decomposition of SiH4* to SiH3* + H* over silicon-terminated NbSi2(10-12) with preadsorbed iodine (5.2 atoms/nm²), slab cell with a surface area of 1.53 nm² by rev-vdW-DF2 (remark: this method missed its lab check on clean surfaces' barriers; the layer rearranges into a higher form than its reference, and a lower one may exist; an adsorbed state may be short-lived; the surface itself rearranges) -> E_a,rev (from separately adsorbed products) 0.74 eV